At the GGA-PBEsol level, the (001) surface of AlSiP3 (Pnma) (9.1 Å film) shows a calculated band gap of 0.24 eV.